Computed values

ThNF in R-3m by r²SCAN → quadrupole coupling of ²²⁹Th 617.6 MHz